DFT results

At the r2SCAN meta-GGA level, the V-Mn-Ga compound V2Mn3Ga in P-3m1 shows a formation energy from the elements of -0.29 eV per atom.